Simulation summary

CrSeTe (P3m1), 2D sheet, 2-layer stack by DFT-PBEsol => magnetization M 0.78 μ_B/atom